{"compound": "iron nickel boride FeNiB₂", "space_group": "P2₁/m", "system": "(010) surface, slab thickness = 6.0 Å", "method": "DFT-r2SCAN", "net spin moment [Bohr magnetons per atom]": 0.31}
{"compound": "gadolinium palladium antimonide GdPdSb", "system": "film with its surfaces parallel to the (101̄0) planes, ~8 Å thick", "method": "DFT-PBEsol", "net spin moment [Bohr magnetons per atom]": 2.34}
{"compound": "Ti8Co3Ni", "space_group": "C2/m", "method": "DFT-HSE06", "net spin moment [Bohr magnetons per atom]": 0.20}
{"compound": "U2SbN2", "space_group": "I4/mmm", "system": "(101) surface, 3.6 Å film", "method": "DFT-HSE06", "net spin moment [Bohr magnetons per atom]": 0.65}
{"compound": "C14 Mg₂Er", "method": "DFT-r2SCAN", "net spin moment [Bohr magnetons per atom]": 0.95}
{"compound": "Co-Ni-Cu compound CoNi₂Cu", "space_group": "R3̄m", "system": "(112̄0) surface, slab thickness = 4.9 Å", "method": "r2SCAN+rVV10", "net spin moment [Bohr magnetons per atom]": 0.85}
{"compound": "Hf₄Zr₄Ir₄CoNi₃", "space_group": "P4̄3m", "method": "HSE12s", "net spin moment [Bohr magnetons per atom]": 0.06}
{"compound": "W-Co-Al compound WCo₄Al", "space_group": "P3̄m1", "method": "BLYP+SOC", "net spin moment [Bohr magnetons per atom]": 0.66}
{"compound": "SrPb3V2O8", "space_group": "Amm2", "method": "DFT-r2SCAN", "net spin moment [Bohr magnetons per atom]": 0.14}
{"compound": "silver cobalt nickel fluoride AgCo₂NiF₈", "space_group": "Cmmm", "system": "(100) surface, slab thickness = 9.9 Å", "method": "r2SCAN+rVV10", "remark": "not the ground state", "net spin moment [Bohr magnetons per atom]": 0.75}
{"compound": "NbAl2Co", "space_group": "Fmmm", "method": "DFT-PBEsol", "net spin moment [Bohr magnetons per atom]": 0.18}
{"compound": "orthorhombic YFeO3", "space_group": "Pnma", "method": "DFT-HSE06", "remark": "doubtful: the run may have ended in a false, metastable or unconverged electronic or spin state", "net spin moment [Bohr magnetons per atom]": 0.60}
{"compound": "Pd-Ag-Cu compound Pd₂AgCu₃", "system": "film with its surfaces parallel to the (101) planes, roughly 8 Å in thickness, a {310} face of the cubic parent, outermost copper substituted with nickel", "method": "HISS", "net spin moment [Bohr magnetons per atom]": 0.12}
{"compound": "Mn-Co compound Mn₅Co", "space_group": "Cmmm", "system": "(100) surface, slab thickness = 3.5 Å", "method": "HSE03", "net spin moment [Bohr magnetons per atom]": 3.74}
{"compound": "Y₂Fe₂CSn₂ (010) surface", "space_group": "C2/m", "system": "slab thickness = 8.1 Å", "method": "DFT-PBEsol", "net spin moment [Bohr magnetons per atom]": 0.26}
{"compound": "manganese phosphide Mn₃P", "system": "film with its surfaces parallel to the (001) planes, ca. 9 Å thick, outermost manganese exchanged for chromium", "method": "DFT-PBEsol", "remark": "doubtful", "net spin moment [Bohr magnetons per atom]": 0.57}